Calculated properties

trigonal W2MoGeC4 (space group P3m1, #156) (+1% biaxial strain in the (11-20) plane) was studied in r²SCAN, where its wavenumber of the lowest-lying optical phonon at the Brillouin zone centre (negative if imaginary) equals 57.95 cm-1.
orthorhombic ZrGeO4 (space group Cmmm, #65) was studied in mTASK, where its m_e* equals 0.42 m0.
rhombohedral TiNb2Si2C5 (space group R3m, #160) (on the lattice of HfNb2Si2C5) was studied in HSE06, where its calculated bandgap equals 0.00 eV.
Within r²SCAN, orthorhombic LuScInF7 (space group Amm2, #38) is found to have a lattice parameter along the a axis of 4.177 angstrom, a b-axis lattice constant of 6.716 angstrom, a length of lattice vector c of 10.92 angstrom, a ρ_calc of 5.070 g/cm^3 and a mean nearest-neighbour distance of 2.171 angstrom.
rhombohedral Pd3CuAu2In6 (space group R-3, #148) was studied in r²SCAN (remark: without LO-TO splitting), where its highest phonon wavenumber at q = 0 (without LO–TO splitting) equals 202 cm-1.
Within PBEsol, orthorhombic CoIrGe2 (space group Pmn2_1, #31) (+2% uniaxial strain along [010]) (remark: without LO-TO splitting) is found to have a highest phonon wavenumber at q = 0 (without LO–TO splitting) of 289 cm-1.
wurtzite BeS (space group P6_3mc, #186) was studied in r²SCAN, where its lattice parameter along the a axis equals 3.437 angstrom, its length of lattice vector c equals 5.666 angstrom, its ρ_calc equals 2.353 g/cm^3, its mean nearest-neighbour distance equals 2.109 angstrom, its min. S–1NN distance equals 2.109 angstrom and its longest S bond length in the first coordination shell equals 2.119 angstrom. In the lab, BeS (cubic, F-43m) shows a density of 2.36 g/cm³ (298 K).
Sc2S (space group P4/nmm) (+1.5% biaxial strain in the (100) plane) was studied in PBEsol, where its near-Fermi-level density of states (DOS, window half-width ≈ 0.2 eV) equals 0.880 states/eV per atom, its ΔE vs. the undeformed cell equals 3.358 meV/atom and its direction-averaged in-plane stress σ_ip (positive for tension) equals 1.685 GPa.
monoclinic GaInF4 (space group C2/c, #15) was studied in HSE06, where its cell volume per atom equals 14.9 Å3/atom.
Within r²SCANh, rhombohedral Ga3AlAs3Sb (space group R3m, #160) (+3.6% shear strain between [0001] and [1-100]) is found to have a calculated smallest direct gap of 0.768 eV.
Within PET-OMat-S (machine-learned potential), NaCl-type BaTe (+1.5% biaxial strain in the (110) plane) is found to have a wavenumber of the lowest-lying optical phonon at the Brillouin zone centre (negative if imaginary) of 76.40 cm-1, a mean phonon thermal conductivity κ_ph at a temperature of 300 K of 5.043 W/m·K and a direction-averaged lattice contribution to the thermal conductivity at room temperature with every element isotopically pure of 5.157 W/m·K.
monoclinic CdTe5 (space group P2/m, #10) was studied in OFR2, where its near-Fermi-level density of states (DOS, window half-width ≈ 0.4 eV) equals 0.444 states/eV per atom.
Within HSE06, tetragonal IrNiSn4 (space group P4/mmm, #123) is found to have a wavenumber of the lowest-lying optical phonon at the Brillouin zone centre (negative if imaginary) of 82.97 cm-1.
orthorhombic Cs2HgClBr3 (space group Immm, #71) (+1% biaxial strain in the (100) plane, other dimensions held) was studied in PBEsol, where its calculated bandgap equals 1.23 eV.
trigonal AlB2P3 (space group P3m1, #156) (+0.75% uniaxial strain along [0001]) was studied in HSEsol, where its calculated smallest direct gap equals 2.167 eV.
Within AM05, orthorhombic BaTa2O6 (space group Pbam, #55) is found to have a calculated bandgap of 2.91 eV. In the lab, BaTa2O6 (orthorhombic) shows a band gap of 4.1 eV.
tetragonal Pd5PtSn2 (space group I4/mmm, #139) was studied in optB88-vdW, where its near-Fermi-level density of states (DOS, window half-width ≈ 0.4 eV) equals 0.418 states/eV per atom and its enthalpy of mixing ΔH_mix from the Pm-3m end members Pt3Sn and Pd3Sn equals -10.41 meV/atom.
Within PET-OMAD-S (machine-learned potential), tetragonal HgPbS2 (space group P-4m2, #115) is found to have a largest normal-mode wavenumber at the simulation cell's Brillouin-zone center of 257.5 cm-1.
Within PBEsol, trigonal Cs2PdF6 (space group P-3m1, #164) (at 20 GPa) is found to have a wavenumber of the lowest-lying optical phonon at the Brillouin zone centre (negative if imaginary) of 100.7 cm-1, an ε_∞ (isotropic average) of 3.689, an orientationally averaged refractive index in the long-wavelength limit of 1.921 and an extraordinary minus ordinary refractive index of 0.009.
Within PBEsol, rhombohedral Zn7S6Se (space group R3m, #160) (remark: doubtful) is found to have a c-axis κ_lat at room temperature of 17.94 W/m·K.
Within MN15, trigonal InGaBP3 (space group P3m1, #156) (+0.5% biaxial strain in the (0001) plane) is found to have a calculated smallest direct gap of 2.494 eV.
Within r²SCAN+SOC, monoclinic Ta3MoW2B6 (space group C2, #5) is found to have a formation energy per atom of -0.66 eV/atom.
trigonal MgHgZn2Te4 (space group P3m1, #156) was studied in PET-OMat-S (machine-learned potential) (remark: without LO-TO splitting), where its highest phonon wavenumber at q = 0 (without LO–TO splitting) equals 261 cm-1.
monoclinic Si (space group C2/m, #12) (+2% uniaxial strain along [100], other dimensions held) was studied in PBEsol, where its calculated bandgap equals 0.24 eV. In the lab, unstrained Si (Fd-3m) shows a band gap of 1.11 eV (298 K).